First-principles data

1. N2O(ads) → N2(ads) + O(ads) on Mo(110) at a N(CH3)2 precoverage of 4.5 nm⁻², 1.12 nm² surface supercell: RPBE//rev-vdW-DF2 (remark: the barrier may be far too high, as the path may not begin at the reactant's lowest pose; the barrier may be far too high, as the top wasn't joined to the reactant; any barrier to entering the layer is left out; no saddle, as the path falls straight to the products) highest energy on the proposed pathway, relative to the vapor-phase reactant -0.47 eV
2. the reaction O2* → 2 O* on Rh(211) precovered with 7.5 O per nm², 1.07 nm² cell: optB88-vdW//rev-vdW-DF2 (remark: the same calculation in rev-vdW-DF2 missed its lab check on clean surfaces' barriers; the layer rearranges into a higher form than its reference, and a lower one may exist; any barrier to entering the layer is left out; no saddle, as the path falls straight to the products) highest energy on the proposed pathway, relative to the vapor-phase reactant -1.20 eV